DFT results

Task: estimate the r2SCAN+D4 result for Mg2CdZnTe4 (space group Cm).
Answer: mh* (harmonic average over directions) 0.421 m₀

Q: What does MACE-MPA-0 (machine-learned potential) give for TaNbN2 (space group P3m1)?
A: The atomic volume is 12.8 Å³/atom.

Q: What does MS2 give for Mn3Sn (space group I4/mmm) (+3.6% biaxial strain in the (001) plane)?
A: The magnetic moment per atom is 0.23 μB/atom.

Q: What does MACE-MPA-0 (machine-learned potential) give for SrTaNb2O6 (space group Amm2, orthorhombic)?
A: The enthalpy of formation is -2.39 eV atom⁻¹.

Q: What does revPBE give for A-type lanthanum oxide (+3% (0001) biaxial strain)?
A: The frequency of the lowest Γ-point optical mode (negative values denote imaginary frequencies) is 92.13 1/cm, the relative permittivity εr (electronic contribution, averaged over directions) is 4.770, the long-wavelength index of refraction (isotropic average) is 2.184 and the Δn (ne − no) is -0.001.
Measurements on unstrained La2O3 (P-3m1) find an electronic permittivity of 4 (from refractive index squared) and a refractive index of 2.03 (at 589 nm, only one index listed).

Q: What does PBE give for Si2CGe (space group R3m, rhombohedral) ([11-20] axis strained uniaxially by -0.75%)?
A: The density of states within about 0.2 eV of the Fermi energy is 0.218 states/eV per atom, the energy difference ΔE with respect to the unstrained lattice is 0.218 meV/atom and the uniaxial tensile stress (negative in compression) is -0.370 GPa.

Q: What does revTPSS give for Nb2ZrMoO8 (space group Pmm2, orthorhombic)?
A: The max. atomic spin moment ms is 1.733 μB.

Q: What does PET-OMat-S (machine-learned potential) give for SnSi5 (space group P3m1, trigonal)?
A: The atomic volume is 22.7 Å³/atom.

Task: estimate the r2SCAN+rVV10 result for ordered Ru2Si0.5Ge0.5 (space group P-6m2, hexagonal).
Answer: density of states within about 0.2 eV of the Fermi energy 0.889 states/eV per atom, spin polarization near the Fermi level -48.21 % and max. atomic spin moment ms 1.134 μB

Q: What does WC give for LaYTi2O6 (space group Pm)?
A: The density of states within about 0.2 eV of the Fermi energy is 0.291 states/eV per atom, the spin polarization near the Fermi level is 93.61 % and the max. atomic spin moment ms is 0.476 μB.

Q: What does r2SCAN give for TaNbAsP (space group Imm2) (-1.2% biaxial strain in the (010) plane)?
A: The atomic volume is 16.4 Å³/atom.

Task: estimate the PET-OMat-S (machine-learned potential) result for MnCoPdNi (space group Pmmm, orthorhombic).
Answer: K0 134 GPa